a Si vacancy with N in place of C beside it near the interface of SiO2 on the polar faces of 4H-SiC (3.2 Å into the 4H-SiC from interface 1, the Si face, (0001), of 4H-SiC against SiO2) was studied in HSE06 (remark: one site in one model; the defect moves or rebonds away from this site; not checked against measurements), where its passivation reaction energy (negative if exothermic) exchanging atoms with N2 molecules and graphite (Fermi level at mid-gap of 4H-SiC) equals -2.42 eV.